Computed values

a Si dangling bond (backed by two N and one O) with added OH near the interface of Si4O5N2 on Si(001) (distance from interface 1 into the amorphous Si4O5N2: 1.9 Å) was studied in hybrid DFT (HSE06) (remark: one site in one model; shallow levels aren't counted; a lower structure may be missing), where its single stable charge state over the full range of E_F in the Si gap equals 0.00 e. a Si dangling bond (backed by three O) with added Cl near the interface of SiO2 on Si(110) (distance from interface 2 into the amorphous SiO2: 4.3 Å) was studied in hybrid DFT (HSE06) (remark: one site in one model; shallow levels aren't counted; a lower structure may be missing), where its single stable charge state over the full range of E_F in the Si gap equals 0.00 e. Within HISS, a Si dangling bond (backed by three Si) with added OH near the interface of HfO2 on Si(001) (depth 0.7 Å in the Si, lower (001) face against HfO2, interface 2) (remark: one site in one model; shallow levels aren't counted; a lower structure may be missing; the passivant also bonds to other atoms; a nearby site is lower; a lower state of another sort isn't counted) is found to have a single stable charge state over the full range of E_F in the Si gap of 0.00 e. Within HISS, a Si dangling bond (backed by two Si and one O) with added F near the interface of HfO2/SiO2 on Si(001) (model 2) (depth 0.6 Å in the Si, lower (001) face against SiO2, interface 4) (remark: one site in one model; shallow levels aren't counted; a lower structure may be missing) is found to have a single stable charge state over the full range of E_F in the Si gap of 0.00 e.